DFT results

Crystal & Space group & Case & Functional & Volume [Å³/atom] \\
\hline
rhombohedral RuIr3GeSi3 & R3, #146 & - & r²SCAN & 13 \\
trigonal Al2ScN3 & P3m1, #156 & - & r²SCAN & 12 \\
monoclinic GeSi3C3Sn & Cm, #8 & +1.5% (001) biaxial strain & PET-OMAD-S (machine-learned potential) & 14 \\
tetragonal In3NAs2 & I-4m2, #119 & - & PBE & 24 \\